Simulation summary

DFT-PBEsol predicts that a neutral Mg vacancy in MgLaCu2Si2 (C2/m) (24-atom cell) (remark: doubtful: it relaxed to a cell whose proportions differ from the given one's by over 8%) has a near-Fermi-level density of states (DOS, window half-width ≈ 0.4 eV) of 0.445 states/eV per atom.
DFT (LDA) gives monoclinic Hf2PtSe4Te2 (Cm) an atomic volume of 23.9 Å³/atom.
r²SCAN+D3(BJ)-ATM gives the (100) surface of InP (P42/mnm) (14.3 Å film) a surface energy of 0.56 J/m^2. In experiments on InP (F-43m), the surface energy is 0.86 J/m² ((110) face, fracture surface energy).
DFT-r2SCAN predicts that RaIrPtSe2O4 (C2) has a crystal density of 7.997 g/cm³, an average nearest-neighbor distance ⟨dNN⟩ of 2.167 Å, an a-axis lattice constant of 5.747 Å, a cell parameter along the b axis of 9.671 Å, a unit-cell edge length c of 6.326 Å and a conventional-cell β of 99.43 deg.
MS2 gives O substituting for P (OP) (6-fold site) in hexagonal MgFe6P4 (P-6m2) (1/12 substitution) (remark: doubtful: the cells may be in different spin or electronic states, so their differences needn't come from the stated change) a near-Fermi-level density of states (DOS, window half-width ≈ 0.4 eV) of 0.456 states/eV per atom, a total spin moment per cell of 15.8 Bohr magnetons and a maximum local spin moment of 2.435 Bohr magnetons.
DFT-PBEsol predicts that cubic TaPtAl (F-43m) has an effective mass of electrons of 0.14 m0.
r²SCAN+rVV10 predicts that monoclinic SrAgCrTe3 (P2_1/m) has an atomic volume of 27.2 Å³/atom.
r²SCAN+D4 gives a neutral K-on-Rb antisite in RbKAgP (P21/m) (32-atom cell, from the pure elements) a formation energy of -0.04 eV.
DFT-r2SCAN predicts that the (100) surface of GaAlN2 (Pca21) (13.6 Å film) has a surface energy of 2.16 J/m^2.
DFT-PBEsol predicts that a (100)-oriented tetragonal Pt4Ni3Ga surface (I4/mmm) (9.6 Å thick film) has an average nearest-neighbor distance ⟨dNN⟩ of 2.570 Å, an extent of the slab's atomic coordinates along the surface normal of 7.984 Å and a shortest interatomic distance of 2.531 Å.
DFT-r2SCAN gives a neutral Ar interstitial defect (Ar_i) in tetragonal Ag14InSn (P4/mmm) (32-atom supercell, referenced to the pure elements) a formation energy of 6.32 eV.
DFT-PBEsol gives a neutral vacancy on the Mg sublattice (VMg) in tetragonal MgZr2Pt2 (P4/mbm) (30-atom supercell, referenced to the pure elements) a formation energy of 2.35 eV.
EAM (force field) predicts that a (11-20)-oriented rhombohedral Ti2Co3Al2 surface (R3m) (5.5 Å thick film) (remark: doubtful: the cells may differ in a second way, such as a distortion that only some of them made, so their differences needn't come from the stated change) has a surface energy of 1.57 J/m^2.
HSE06+D3(BJ) predicts that Cl substituting for Se (site 2 of 5) in Ga7AlTe3Se5 (P3m1) (1 in 15) has a computed HOMO-LUMO gap of 0.000 eV and a maximum local spin moment of 0.048 Bohr magnetons.
DFT-HSE06 predicts that a neutral native Se interstitial (Se_i) in monoclinic KCr5Se8 (C2/m) (28 atoms per supercell) has a computed largest Eg near the Fermi energy of 0.541 eV, a computed HOMO-LUMO gap of 0.541 eV, a total spin moment per cell of 30 Bohr magnetons and a maximum local spin moment of 3.208 Bohr magnetons.
MACE-MPA-0 (machine-learned potential) predicts that Mg5Au4Ge (P4/mmm) has a K0 of 66 GPa.
DFT-HSE06 gives the (100) surface of Sc4Ru3Co (I4/mmm) (11.1 Å film) a WF of 3.92 eV.
DFT-r2SCAN gives a neutral vacancy on the Ti sublattice (VTi) (site 1 of 2) in monoclinic ordered Hf0.5Ti1.5NbC3 (C2/m) (36-atom supercell, referenced to the pure elements) a formation energy of 7.59 eV.
r²SCAN+rVV10 gives a 2D sheet of monoclinic CdGeBr4 (C2/m) (1 monolayer) an enthalpy of formation of -0.94 eV/atom.
r²SCAN+rVV10 predicts that a neutral Ag-on-Mn antisite defect (AgMn) in tetragonal MnPt2Ag (P4/mmm) (32 atoms per supercell) has a near-Fermi-level density of states (DOS, window half-width ≈ 0.4 eV) of 0.462 states/eV per atom, a spin polarization around the Fermi energy of -2.02 %, a total spin moment per cell of 4.524 Bohr magnetons and a maximum local spin moment of 4.106 Bohr magnetons.
DFT-PBEsol predicts that a neutral Zn vacancy (next to 12 Zn) in VZn7 (Fm-3m) (32-atom cell) has a near-Fermi-level density of states (DOS, window half-width ≈ 0.4 eV) of 0.519 states/eV per atom and a spin polarization around the Fermi energy of -3.87 %.
DFT-r2SCAN predicts that Pb7Ge5O16 (Pm) (remark: doubtful) has a hole effective mass (harmonic mean over directions) of 1.093 m0.
DFT (LDA) predicts that a (001)-oriented tetragonal HfFeGe surface (P4/nmm) (18.7 Å thick film) (remark: doubtful: it includes the strain energy of another functional's geometry) has a surface energy of 1.22 J/m^2.
DFT-r2SCAN predicts that a (11-20)-oriented hexagonal Sc4InBiN2 surface (P-6m2) (8.2 Å thick film) has a computed bandgap energy of 0.00 eV.
DFT-PBEsol predicts that Sn substituting for Ge (SnGe) in tetragonal BaMg2AgGe (I4mm) (1/5 substitution) has an energy of substitution of 0.02 eV.
rev-vdW-DF2 predicts that a neutral vacancy on the N sublattice (VN) in orthorhombic C3N (Cmmm) (32 atoms per supercell) has a total spin moment per cell of 2.994 Bohr magnetons.
DFT-PBEsol gives Ni substituting for Co (NiCo) in tetragonal Co2AuTe4 (I4_1/amd) (1/8 substitution) a near-Fermi-level density of states (DOS, window half-width ≈ 0.4 eV) of 0.450 states/eV per atom.
r²SCAN+D3(BJ) gives Zr2BrCl3I4 (P1) an enthalpy of formation of -1.70 eV/atom.
DFT-HSE06 gives a (001) slab of FeRh2Al8 (roughly 11 angstroms thick, using the ordered phase's crystallographic axes, outermost aluminum atoms replaced by gallium) (remark: doubtful) a WF of 4.50 eV.
DFT-r2SCAN gives a neutral S vacancy (site 1 of 2) in TiMo3S2Se6 (P3m1) (48-atom cell) a near-Fermi-level density of states (DOS, window half-width ≈ 0.4 eV) of 0.173 states/eV per atom.
DFT (LDA) gives Ir substituting for Ga in zinc-blende GaSb (F-43m) (1 in 16) (remark: doubtful: it includes the strain energy of another functional's geometry) an energy of substitution of 1.71 eV.
DFT-PBEsol predicts that a (010)-oriented monoclinic La2NiTiO6 surface (P2_1/c) (11.1 Å thick film) has a maximum local spin moment of 1.526 Bohr magnetons.